Computed values

[HSE06 on r2SCAN geometries] In2O3 with an amorphous structure, O atom (neighbours In at 2.01 Å (which has 5 O), In at 2.08 Å (5 O), In at 2.09 Å (5 O); 2.44 Å from the defect) at an O vacancy (charge +2; the missing O was bonded to 3 In; nearest metals In at 2.1 Å, In at 2.2 Å, In at 2.4 Å, In at 2.8 Å and In at 3.3 Å) (remark: such values missed their lab check; a learned potential made the glass): NQCC C_Q for ¹⁷O = 6.81 MHz, quadrupolar asymmetry parameter ηQ = 0.34
[r2SCAN+rVV10] amorphous InGaZnO4 with 6.9 OH per nm², band of the bend of OH bonded to Ga and In (the lower in wavenumber of 2 such; one mode per cell) at the reacting site after the step O-SiH2(NHtBu)* + H2O → O-SiH2(OH)* + tBuNH2 (earlier: SiH2(NHtBu)2 binds at O-H and loses NHtBu as tBuNH2), 1.2 nm² cell (remark: not checked against measurements; one small patch, and a learned potential made the glass; the product may have lower forms): out-of-plane IR intensity per cell = 3.7 km/mol
[r2SCAN molecular dynamics] Br/Al(111) at a coverage of 3.6 atoms/nm², recoil ejection of AlBr from the surface, single trajectory, E_recoil = 3.212 eV, whole-group kick of AlBr (shared ligands counted) outward along the surface normal, 9 Al-Al + 1 Br-Al anchoring bonds, Al depth 2.66 Å below the highest atom, 0.83 nm² cell at 0 K: restoring force on AlBr at 260.97 fs = 0.27 eV/Å, restoring force on AlBr at 373.94 fs = 0.01 eV/Å
[r2SCAN molecular dynamics] chlorinated rutile TiO2(110), with 2.6 terminal Cl and 2.6 bridging Cl per nm², recoil ejection of Cl from the surface, kick along the outward normal to the Cl atom, which has 1 Cl-Ti bond to the surface and is outermost, 1.15 nm² cell at 0 K (remark: not checked against measurements; from the kinematics of one elastic head-on hit from behind, so not a sputtering threshold): minimum incident He ion energy to reach the recoil threshold = 12.4 eV, minimum incident Ne ion energy to reach the recoil threshold = 4.91 eV, minimum incident Ar ion energy to reach the recoil threshold = 4.56 eV, minimum incident Kr ion energy to reach the recoil threshold = 5.43 eV, minimum incident Xe ion energy to reach the recoil threshold = 6.78 eV, electron energy Ee required to produce the threshold recoil in a head-on elastic collision = 68.7 keV
[rev-vdW-DF2 on r2SCAN+rVV10 geometries] amorphous-phase La2Si2O7, one Ne atom, at one cell's bottleneck, in a ring of 3 La, 1 Si and 4 O atoms, centred 1.3 Å from the nearest atom of the undisturbed glass, closest contact Ne to O 2.42 Å (remark: not checked against measurements; a learned potential made the glass; bonds of the glass change): energy barrier for permeation from the gas phase to the highest saddle point on the most favourable path through the glass = 1.56 eV
[LAK on r2SCAN geometries] amorphous ternary oxide containing gallium and zinc in a mole ratio of 1 to 5, H atom (of a hydroxyl; nearest O at 0.966 and 2.21 Å; its O has Zn at 1.99 Å (which has 4 O), Zn at 1.99 Å (4 O), Zn at 2.03 Å (4 O)) at an O vacancy holding two H (charge +2; as one H on metal and a hydroxyl; the missing O was bonded to 2 Ga and 1 Zn; nearest metals Ga at 1.7 Å, Zn at 2.0 Å, Ga at 2.9 Å, Zn at 3.0 Å and Ga at 3.3 Å) (remark: such values missed their lab check, which had only other elements; a learned potential made the glass): ²H NMR quadrupolar coupling parameter C_Q = 0.300 MHz, quadrupolar asymmetry parameter ηQ = 0.01
[r2SCAN-D4//ωB97X-D3(BJ)] the product complex of the gas-phase ligand exchange NbH3Cl2 + AlH3 → NbH4Cl + AlH2Cl, singlet (remark: not checked against measurements): H − H(separated reactants) at 298 K = -146.2 kJ mol⁻¹
[TASK] O atom replacing the N of an N dangling bond backed by two Si, near the Si3N4 interface on polar Al0.25Ga0.75N faces, 1.8 Å from the N-face Al0.25Ga0.75N (000-1) interface (interface 2) into the amorphous Si3N4 (remark: one site in one model; a metastable level in HSE06; a nearby site is lower; a lower state of another sort isn't counted; the defect moves or rebonds away from this site; the same calculation in HSE06 missed its lab check): -1/-2 trap level above the Al0.25Ga0.75N valence band edge = 1.72 eV
[RPBE ΔSCF on r2SCAN+rVV10 geometries] clean Ta(110), surface Ta atom (bonded to 10 Ta, and to Cl and Al of the adsorbate; level with the adsorbate-free surface's top heavy atom) beside reacted AlMe2Cl (split into C2H5Al (on Ta), H (on Ta) and Cl (on Ta)), coverage 0.81 × 10¹⁴ cm⁻² (remark: its lab check passed, but had no case like this; other products may be lower): EB(Ta 4f7/2) (EF = 0, calibrated to one experimental line) = 21.97 eV, EB(Ta 4f7/2) − EB(substrate Ta 4f7/2) = 0.40 eV
[DFT (PBEsol)] sphalerite-type AlN with 8.33% Si occupancy of the cation sites and 8.33% C occupancy of the anion sites, fully relaxed Al44Si4C4N44 supercell, one special quasi-random structure (remark: the same calculation in HSE06 missed its lab check): computed bandgap energy (counting any defect levels) = 2.24 eV
[r2SCAN+rVV10] hydroxylated (-111)-oriented monoclinic HfO2 surface with 2.3 × 10¹⁴ terminal and 2.3 × 10¹⁴ bridging OH per cm², band of the antisymmetric Hf-O stretch of O bonded to three Hf (mixed with the skeletal bend at Hf bonded to seven O; antisymmetric Hf-O stretch of O bonded to two Hf; one mode per cell) at the reacting site before the step (O)2HfCl2* + H2O → (O)2HfCl(OH)* + HCl (earlier: HfCl4 binds at O-H and loses Cl as HCl, then the grafted group loses Cl as HCl to another O-H), A_cell = 1.3 nm² (remark: less sure, as it couples to atoms that were held): relative weight of the specified vibration in the band = 46 %
[LAK on r2SCAN geometries] amorphous 2:1:1 indium-gallium-zinc oxide, In atom (with a share of the trapped electrons; neighbours O at 2.12, 2.12, 2.22 and 2.51 Å; nearest metal In at 2.89 Å; 4.39 Å from the defect) at interstitial H (charge -1; as a hydroxyl; nearest metals Zn at 2.6 Å, In at 2.7 Å, In at 3.0 Å, In at 3.1 Å and In at 3.1 Å) (remark: such values missed their lab check, which had only other elements; a learned potential made the glass; metals trap two of the electrons, and in HSE06 such forms are almost never as stable as charge +1; includes a lasting rearrangement of the glass): ¹¹⁵In nuclear quadrupole coupling constant (C_Q) = -261 MHz, quadrupolar asymmetry parameter ηQ = 0.78
[DFT (r2SCAN)] amorphous 10:1:1 indium-gallium-zinc oxide, In atom (bonded to 5 O; to 6 O without the defect; 2.82 Å from the defect) at interstitial H (charge +1; as a hydroxyl; nearest metals Zn at 2.5 Å, In at 2.8 Å, In at 2.9 Å, In at 3.0 Å and In at 3.0 Å) (remark: such values missed their lab check, which had only other elements; a learned potential made the glass; the structure isn't a minimum in HSE06; includes a lasting rearrangement of the glass): ¹¹⁵In nuclear quadrupole coupling constant (C_Q) = 269 MHz, quadrupolar asymmetry parameter ηQ = 0.68
[rev-vdW-DF2//r2SCAN+rVV10] β-Si3N4(0001) with 6.0 Si-H and 6.0 NH per nm², etch step (*N)2(*NH)SiH + HF(g) → (*N)2(*NH)SiF + H2(g) (HF replacing H), 1.50 nm² cell (remark: r2SCAN+rVV10 missed its lab check on barriers): E(TS) − E(adsorbed reactants) = 1.56 eV, E(TS) − E(separated reactants) = 1.08 eV, activation energy of the reverse reaction starting from the adsorbed products = 2.64 eV
[PBEsol (partly with r2SCAN force constants) + T-matrix and Boltzmann transport] AlSb (aluminum antimonide), Mn(Al) center, charge state -1, 5 unpaired electrons, free-carrier scattering neglected (remark: the same calculation in r2SCAN missed its lab check on dopants that give free carriers; the defect's scattering is probably a little low; leaves out scattering by the defect's spin or reorientation): critical defect concentration for a 10% drop in κL at 300 K = 1e+19 cm⁻³, critical defect concentration for a 50% drop in κL at 300 K = 1.7e+20 cm⁻³
[r2SCAN+rVV10] Ge dangling bond backed by two Si and one Ge near the interface of SiO2 on relaxed Si0.5Ge0.5(001), 0.5 Å into the Si0.5Ge0.5 from interface 2, total charge 0, reaction: Ge-H + H2O → Ge-OH + H2 (remark: one path at one site in one model; the products have a lower arrangement; not checked against measurements): product-state energy referenced to the isolated neutral passivated defect and gaseous H2O = 0.62 eV
[DFT (r2SCAN)] rhombohedral LiTaO3 (lithium tantalate) (space group R3c), decohesion between adjacent (10-11) planes, LiNbO3-type structure, corrugated cut with sides interlocking by 0.60 Å, O outermost on both sides (remark: this cut was chosen for its relaxed work, and a flat one may break fewer bonds): unrelaxed separation energy at an opening displacement of 1.05 Å = 2.960 J/m^2, unrelaxed separation energy at an opening displacement of 1.4 Å = 3.912 J/m^2, unrelaxed separation energy at an opening displacement of 1.9 Å = 4.839 J/m^2, unrelaxed separation energy at an opening displacement of 2.6 Å = 5.510 J/m^2, unrelaxed separation energy at an opening displacement of 3.6 Å = 5.854 J/m^2
[DFT-LDA] superlattice of alternating (111) layers of perovskite CaTiO3 and CaZrO3, 1/1 cation-plane sequence, zero-stress P21/c monodomain, pseudocubic convention a ≤ b ≤ c, fixed-strain response at 0 K (remark: the same calculation in r2SCAN+rVV10 missed its lab check; r2SCAN+rVV10 overestimates undoped CaTiO3's permittivity): dielectric constant perpendicular to the layers from a finite difference between ±1 MV/cm = 50.1, electric-field-induced polarisation along the stacking direction at 1 MV/cm = 4.35 μC/cm2, energy-storage density W at E = 1 MV/cm (E ⊥ layers) = 2.16 J/cm³
[r2SCAN+rVV10] bilayer of MoSiGeN4 (N-Si-N-Mo-N-Ge-N from the bottom) in AbBcBbA CbBaBbC stacking, anion positions in capital letters, lowest atomic plane first: vertical separation between the closest atomic planes of neighboring layers = 3.035 Å, interlayer shear phonon frequency with the layers treated as rigid = 10.2 cm-1, interlayer breathing mode of rigid layers = 29.3 cm-1
[optB88-vdW//rev-vdW-DF2] Ir(MeCp)(chd) adsorbed on Ir(100), chd: 1,3-cyclohexadiene (remark: the same calculation in rev-vdW-DF2 missed its lab check on binding energies; an adsorbate's ring lies on the surface, and has nearly left its metal): Gibbs adsorption energy within the harmonic approximation at 200 °C and 10 Pa = -2.99 eV, Gibbs adsorption energy within the harmonic approximation at 300 °C and 10 Pa = -2.67 eV, Gibbs adsorption energy within the harmonic approximation at 400 °C and 10 Pa = -2.35 eV
[HSE06 on r2SCAN geometries] amorphous 3:2:1 indium-gallium-zinc oxide, Zn atom (bonded to 4 O; to 5 O without the defect; 3.46 Å from the defect) at an O vacancy holding one H (charge -1; as H on metal; the missing O was bonded to 1 In, 1 Ga and 2 Zn; nearest metals Ga at 1.8 Å, Zn at 2.1 Å, In at 2.4 Å, Zn at 2.7 Å and Ga at 3.2 Å) (remark: such values missed their lab check; a learned potential made the glass; it may ionize in a larger cell; metals trap two of the electrons, and in HSE06 such forms are almost never as stable as charge +1): C_Q(⁶⁷Zn) = 26.0 MHz
[hybrid DFT (HSE06)] a Si dangling bond (backed by two O and one Si) with added S near the interface of SiO2 on Si(001) (model 2), 0.9 Å into the amorphous SiO2 from interface 1 (remark: one site in one model; the defect moves or rebonds away from this site; the site was built around H, so may be tight; a lower structure may be missing; the passivant also bonds to other atoms; includes a wider rearrangement of the stack; not checked against measurements): passivation reaction energy (negative if exothermic) exchanging atoms with orthorhombic S8 (Fermi level at mid-gap of Si) = 0.00 eV, passivation reaction energy (negative if exothermic) from H2S, releasing H2, Fermi level at mid-gap of Si = 0.42 eV
[r2SCAN+rVV10//rev-vdW-DF2] HCHO on (111)-oriented rhodium with a preadsorbed MeCp density of 1.9 × 10¹⁴ cm⁻², lateral cell area: 1.57 nm² (remark: the same calculation in rev-vdW-DF2 missed its lab check on clean surfaces; the slab's lower magnetic state isn't used): adsorption energy (negative values indicate binding) = -1.32 eV
[DD-PBE0 on HSE06 geometries] AlN (aluminum nitride), (Zr(Al)–H(i)) defect complex, charge -1, spin 1/2, about Cs symmetry, nucleus: H with 2 Al at 1.77 to 1.78 Å and 1 Zr at 1.85 Å, part of the defect, 1.85 Å from the atom with the most spin: isotropic ¹H HFCC a_iso = -19.1 MHz, T(¹H) (A∥ = A_iso + 2T) = -5.68 MHz, Voronoi atomic spin population ρ = 0.069 electrons